Simulation summary

NbAlPbSrO$_6$ (F-43m)
functional: MS-B86bl
remark: doubtful: the cell and its end members may not have kept one structure
energy of mixing from Sr2AlNbO6 and Pb2AlNbO6 in the Fm-3m structure: -1.752 meV/atom